{"compound": "ordered PtS0.5TeSe0.5", "space_group": "#156", "method": "LDA", "electronic density of states near the Fermi level (within about 0.4 eV) [states/eV per atom]": 0.304}
{"compound": "NbMoN2", "space_group": "#164", "method": "LAK", "electronic density of states near the Fermi level (within about 0.4 eV) [states/eV per atom]": 0.421}